First-principles data

tetragonal ZrSnBi in P4/nmm, (100) surface, terminated by a half-occupied layer of ZrSnBi over ZrSnBi; r²SCAN+rVV10; azimuthally averaged tensile surface stress: 1.2 N/m
rock-salt barium selenide, Ba_i defect; r²SCAN+rVV10 with HSE06 band edges (remark: further charges may be stable); (2+/+) level relative to the valence band maximum: 2.58 eV; (2+/+) level's depth below the conduction band minimum: 0.23 eV